First-principles data

MgAgSn2 (space group P4/mmm)
functional: HSE
DOS within ~0.2 eV of E_F: 0.309 states/eV per atom
average Fermi velocity: 10.92 10⁵ m/s

PdCu₃N (space group Pm3̄m, cubic)
functional: r2SCAN+rVV10
DOS within ~0.2 eV of E_F: 0.085 states/eV per atom

Zr₄SiC₂P (space group P6̄m2, hexagonal)
functional: DFT-LDA
DOS within ~0.2 eV of E_F: 0.359 states/eV per atom

HfCuNiAl (space group F4̄3m, cubic)
functional: GGA-PBEsol
DOS within ~0.2 eV of E_F: 0.437 states/eV per atom
average Fermi velocity: 4.187 10⁵ m/s
G_Hill: 55.30 GPa
Hill-averaged Young's modulus: 148.9 GPa
elastic modulus C11: 211.0 GPa
elastic modulus C12: 136.8 GPa